{"compound": "Co", "space_group": "P63/mmc", "system": "F migration by the interstitial mechanism, ferromagnetic", "method": "PBEsol on rescaled RPBE geometries", "remark": "not checked against measurements", "activation barrier for 3D migration neglecting zero-point vibrational energy [eV]": 0.56, "ZPE-corrected 3D migration barrier (ZPE from RPBE) [eV]": 0.55}
{"compound": "Cu substituting for Co at the Σ3 (112)[1-10] symmetric tilt grain boundary in fluorite CoSi2", "system": "0.96 solute atoms per nm²", "method": "r²SCAN + Landauer transport", "remark": "this method missed its lab check on pure metals' clean boundaries; may not be converged", "additional specific resistance due to the solute [fΩ m²]": -0.010, "specific resistance [fΩ m²]": 1.70, "R̄ [%]": 57.9, "Landauer G/A [×10¹⁵ S/m²]": 0.3414}
{"compound": "low-cristobalite SiO₂(101) carrying 4.9 single silanol (≡Si–OH) sites per nm²", "system": "etch step (*O)SiF(CH3)2 + HCl(g) → *OH + SiClF(CH3)2(g) (HCl breaking the last Si-O back bond), 1.63 nm² surface cell", "method": "r²SCAN+rVV10", "remark": "not checked against measurements", "E_ads of the reactant (negative if bound) [eV]": -0.39, "relative energy of the separated products (separated reactants = 0) [eV]": 0.44, "reaction energy before product desorption (relative to isolated reactants) [eV]": -0.07, "energy required to desorb the volatile reaction product [eV]": 0.51}
{"compound": "bond-breaking step (CH₃)₂NNH₂* → CH₃N(CH₂)NH₂* + H* on fluorine-precovered ruthenium (0001), 11.8 F nm⁻²", "system": "surface cell area 1.02 nm²", "method": "r²SCAN+rVV10//rev-vdW-DF2", "remark": "the same calculation in rev-vdW-DF2 missed its lab check on clean surfaces' barriers; the barrier may be too high, as the path starts above the reactants' lowest state", "reaction barrier measured from the adsorbed reactant [eV]": 0.68, "E_TS(covered) − E_TS(clean), both relative to the gas phase [eV]": -0.09}
{"compound": "SiHI₂ adsorbed on Si-terminated NiSi₂(111) precovered with 8.7 Cl per nm²", "system": "surface cell area 1.15 nm²", "method": "rev-vdW-DF2", "remark": "the surface itself rearranges; an adsorbed state may be short-lived", "net Bader charge of the adsorbate [e]": 0.08, "ΔΦ_ads [eV]": -0.03, "highest harmonic vibrational frequency of the adsorbate [cm-1]": 2162}
{"compound": "the reaction SiH3Cl* → SiH3* + Cl* on Si-terminated tetragonal WSi2(112) precovered with 4.0 N(CH3)2 per nm²", "system": "1.24 nm² cell", "method": "r²SCAN+rVV10//rev-vdW-DF2", "remark": "the same calculation in rev-vdW-DF2 missed its lab check on clean surfaces' barriers; the barrier may be too high, as the path starts above the reactants' lowest state", "reaction barrier measured from the adsorbed reactant [eV]": 1.39, "activation barrier for the back reaction starting from separately adsorbed products [eV]": 2.28, "saddle-point energy with respect to the gaseous reactant [eV]": 1.06, "E_TS(covered) − E_TS(clean), both relative to the gas phase [eV]": 1.09}
{"compound": "TiN(111), with a full layer of NH in the places of the next N", "system": "reaction N-H* + SiH2(NEt2)2 → N-SiH2(NEt2)* + HNEt2 (first ligand exchange), 0.93 nm² surface cell", "method": "r²SCAN+rVV10", "remark": "crowded by its periodic images", "Bader net atomic charge on the reacting H atom, transition state [e]": 0.49, "Bader net atomic charge on the reacting Si atom, transition state [e]": 3.03}
{"compound": "a-In–Ga–Zn–O with cation ratio In:Ga:Zn = 1:4:1", "system": "Ga atom (neighbours O at 1.84, 1.86 and 1.86 Å; nearest metal Ga at 2.66 Å; 1.75 Å from the defect) with the most spin in its sphere at an O vacancy with one H 3.0 Å away (charge 0; as a hydroxyl; the missing O was bonded to 1 In and 2 Ga; the metals nearest to the vacant site are Ga at 1.4 Å, In at 1.7 Å, Ga at 1.7 Å, Ga at 3.3 Å and Ga at 3.4 Å)", "method": "DFT-r2SCAN", "remark": "not checked against measurements; a learned potential made the glass; it may ionize in a larger cell; this method's Ga and In couplings were 30 to 70% too small in two measured radicals; the isotropic part lacks core polarization", "Ga-69 isotropic HFCC [MHz]": 1761, "⁶⁹Ga hyperfine tensor principal component with the smallest absolute value [MHz]": 1716, "⁶⁹Ga hyperfine tensor eigenvalue of second-largest magnitude [MHz]": 1717, "⁶⁹Ga hyperfine tensor eigenvalue of greatest magnitude [MHz]": 1851}
{"compound": "gas-phase abstraction TS for Al(C₂H₅)₃ + O → Al(CH₃CH)(C₂H₅)₂ + OH", "system": "triplet PES", "method": "ωB97X-D3(BJ)", "distance between the C and H atoms of the bond being broken [Å]": 1.28, "breaking-bond C-H MBO": 0.53, "d(O–H) of the forming bond [Å]": 1.24, "BO_Mayer(O–H) of the forming bond": 0.40}
{"compound": "wurtzite GaN", "space_group": "P63mc", "system": "B on Ga's site next to In on Ga's site, charge +1, spin 1/2, about C1 symmetry, nucleus: N with 4 Ga at 1.95 Å, 2.97 Å from the atom with the most spin", "method": "DD-PBE0 on HSE06 geometries", "isotropic part of the nitrogen-14 hyperfine tensor [MHz]": 4.06, "axial part b of the ¹⁴N hyperfine interaction (A∥ = a_iso + 2b) [MHz]": 2.73, "¹⁴N nuclear quadrupole coupling constant [MHz]": 0.25, "Voronoi atomic spin population ρ [electrons]": 0.048}
{"compound": "amorphous Na2Si2O5", "system": "reaction Na-O + NH3 → Na-NH2 + H-O of one molecule with one Na-O bond, at one 2.2 Å bond picked for a low transition state and for a low product, with the attacked Na bonded to 3 O, and the leaving O to 1 Si and 2 Na at angles of 87° and 145° to the bond, in the product", "method": "r²SCAN+rVV10", "remark": "a learned potential made the glass; other bonds change too", "Bader charge on the attacked Na atom [e]": 0.87, "atoms-in-molecules (AIM) net charge of the leaving oxygen [e]": -1.49, "Bader charge q of the N from the incoming molecule [e]": -1.48, "transferred-H Bader charge [e]": 0.65}
{"compound": "non-crystalline In-Zn oxide of metal composition In:Zn = 2:1", "system": "Zn atom (bonded to 4 O; 3.32 Å from the defect) at an O vacancy (charge +2; the missing O was bonded to 3 In; nearest metals In at 2.0 Å, In at 2.3 Å, Zn at 3.3 Å, In at 3.3 Å and In at 3.6 Å)", "method": "HSE06 on r²SCAN geometries", "remark": "such values missed their lab check; a learned potential made the glass; the structure isn't a minimum in HSE06; includes a lasting rearrangement of the glass", "⁶⁷Zn quadrupolar coupling constant C_Q [MHz]": -17.5}
{"compound": "OH-covered amorphous HfO₂ (6.7 nm⁻²) whose OH was then replaced by F at 3.3 nm⁻²", "system": "recoil ejection of HfF2 from the surface, 13.9 eV recoil along the outward surface normal applied to HfF₂ as a unit, bridging ligands included, 4 Hf-O and 1 F-Hf surface bonds, Hf 1.91 Å beneath the topmost atom, 1.19 nm² supercell, T = 0 K, single MD trajectory, fragment taken as the kicked atoms with any ligands carried along, less any that detached", "method": "r²SCAN molecular dynamics", "remark": "may be off, as the trajectory didn't conserve energy well; a learned potential made the glass", "Δz_frag at t = 263.28 fs [Å]": 3.51}
{"compound": "parallel two-layer GaS with the top layer sliding from BccB to CaaC over an AbbA bottom layer", "system": "in-plane lattice strained -2% along both axes, site letters run upward, cations lowercase and anions uppercase", "method": "HSE06-D3(BJ) on r²SCAN+rVV10 geometries", "remark": "not checked against measurements", "electrostatic potential step change (top − bottom, in vacuum) [mV]": 19.1, "switchable 2D polarisation (half the magnitude of the change in vertical dipole per unit area) [pC/m]": 0.084}
{"compound": "diamond (carbon)", "system": "Pd at a substitutional site (Pd_C), charge 0, spin 1, about C3v symmetry, nucleus: C with 3 C at 1.50 to 1.51 Å and 1 Pd at 1.85 Å, 1.85 Å from the atom with the most spin", "method": "PBEsol on HSE06 geometries", "isotropic HFCC for ¹³C [MHz]": -3.31, "¹³C anisotropic hyperfine parameter b (A∥ = a + 2b) [MHz]": -0.58, "Voronoi atomic spin population ρ [electrons]": 0.006}
{"compound": "gas-phase dissociative ionization e⁻ + Hf(OMe)4(PMe3) → Hf(OMe)3(PMe3) + OCH3⁺ (rearranged) + 2 e⁻", "method": "B2GP-PLYP-D3(BJ)//ωB97X-D3(BJ)", "remark": "not checked against measurements", "thermodynamic threshold energy at 0 K [eV]": 12.28}
{"compound": "wurtzite GaN with Mg on 8.33% of the cation sites and Zr on 8.33% of the cation sites", "system": "(0001) film at +2% biaxial strain, one quasi-random Ga40Mg4Zr4N48 cell, uniform polarization reversal through the layered hexagonal structure", "method": "r²SCAN+rVV10", "remark": "this method missed its lab check; real films switch at far lower fields", "intrinsic coercive field from max. dE/dP along the path, forward switching [MV/cm]": 28.1, "intrinsic E_c from the steepest slope of the path (backward) [MV/cm]": 28.0}
{"compound": "NbSi2", "space_group": "P6222", "system": "Mn on Si's site, rich limits set by the pure elements or spontaneous vacancies, ignoring other compounds", "method": "DFT-r2SCAN", "remark": "not checked against measurements", "Mn impurity formation energy in the Nb-rich limit, referenced to bulk Mn [eV]": 0.31, "Mn impurity formation energy in the Si-rich limit, referenced to bulk Mn [eV]": 1.11}
{"compound": "short-circuited RuAl(001)/Ga₀.₆₇Sc₀.₃₃N(0001)/RuAl(001) capacitor with a wurtzite film and Al-terminated electrodes", "system": "abrupt-interface single-domain slab with 8 cation planes, minority cations forming ordered zigzag chains, film lattice imposed in plane on CsCl-type RuAl", "method": "RPBE on r²SCAN+rVV10 geometries", "remark": "the same calculation in r2SCAN+rVV10 missed its lab check; includes any change in the interface's bonding", "electron barrier with polarization pointing away from the electrode minus that with it pointing toward the electrode [eV]": 0.21}
{"compound": "the gas-phase protolysis MoHF5 + H2 → MoH2F4 + HF", "method": "ωB97M-V on a saddle from the learned potential OrbMol-v2", "remark": "not checked against measurements; DFT didn't confirm this saddle", "electronic energy change from the separated reactants to the transition structure on the singlet potential energy surface [kJ/mol]": 89.5}
{"compound": "bare zinc-blende ZnS(110)", "system": "Si atom (bonded to N and 3 C) of intact adsorbed SiMe3(NMe2), adsorbed at a surface density of 0.82 × 10¹⁴ per cm²", "method": "r²SCAN ΔSCF on r²SCAN+rVV10 geometries", "remark": "not checked against measurements", "Si 2p3/2 core-electron binding energy shift (ΔCEBE) from Si attached to N and 3 C in an isolated Me3SiNMe2 molecule [eV]": 0.48, "initial-state contribution to the Si 2p3/2 XPS shift relative to Si bonded to N and 3 C in the isolated SiMe3(NMe2) molecule [eV]": 1.54, "screening contribution to the Si 2p3/2 CLS with respect to Si bonded to N and 3 C in SiMe3(NMe2)(g) [eV]": -1.06}
{"compound": "β-Si3N4(0001) with 6.0 NH2 and 6.0 NH per nm²", "system": "band of the Si-C stretch of CH3 bonded to Si (the lower in wavenumber of 2 such; one mode per cell) at the reacting site after the step N-H* + SiMe2(NMe2)2 → N-SiMe(NMe2)2* + CH4, 1.5 nm² cell", "method": "rev-vdW-DF2", "remark": "not checked against measurements; the product may have lower forms", "infrared intensity I_⊥ (per cell, field perpendicular to the surface plane) [km/mol]": 3.2}
{"compound": "alpha-aluminum oxide", "system": "vacancy–C defect pair (Va_Al–C_Al), charge +3, spin 5/2, about C1 symmetry, nucleus: O with 4 Al at 1.87 to 1.98 Å, 9.23 Å from the atom with the most spin", "method": "DFT-HSE06", "¹⁷O A-tensor eigenvalue of smallest magnitude [MHz]": -0.53, "oxygen-17 hyperfine interaction tensor eigenvalue with the middle absolute value [MHz]": -0.77, "¹⁷O A-tensor eigenvalue of largest magnitude [MHz]": -15.6, "core-polarisation term of the isotropic ¹⁷O HFCC [MHz]": 4.16}
{"compound": "freestanding ZrO₂ membrane with (101) faces and 8 cation layers, derived from the polar oIII polymorph (Pca2_1)", "system": "polar along c, peroxide formed by adding 1 O to each face of the 37 Å² cell", "method": "r²SCAN+rVV10", "remark": "not checked against measurements; it may have no barrier to the lower form; only metastable", "layer-averaged bond length for cation layer 1 (layer 1 at the positive polar face) [Å]": 2.086, "layer-averaged bond length for cation layer 2 (layer 1 at the positive polar face) [Å]": 2.123, "layer-averaged bond length for cation layer 3 (layer 1 at the positive polar face) [Å]": 2.138, "layer-averaged bond length for cation layer 4 (layer 1 at the positive polar face) [Å]": 2.125, "layer-averaged bond length for cation layer 5 (layer 1 at the positive polar face) [Å]": 2.126, "layer-averaged bond length for cation layer 6 (layer 1 at the positive polar face) [Å]": 2.138}